cubic aluminium (Al) (Fm-3m, No. 225), tellurium replacing aluminum at the intrinsic stacking fault on the (111) plane
functional: r2SCAN (VASP)
relaxation volume (far from the fault): 14.2 Å³

wurtzite gallium(III) nitride, Ga_i, in its lowest form at each charge
functional: DD-r2SCAN
remark: not checked against measurements
relaxation volume (charge +1, Fermi level at the valence band top): 19.1 Å³
relaxation volume (charge +1, Fermi level at the conduction band bottom): 25.1 Å³
slope of the formation energy with tensile biaxial strain in the (001) plane (charge +1, Fermi level at the valence band top): -179 meV/%
slope of the formation energy with tensile strain under uniaxial stress along [100] (charge +1, Fermi level at the valence band top, minimum over orientations): -111 meV/%
slope of the formation energy with tensile strain under uniaxial stress along [100] (charge +1, Fermi level at the valence band top, maximum over orientations): -35 meV/%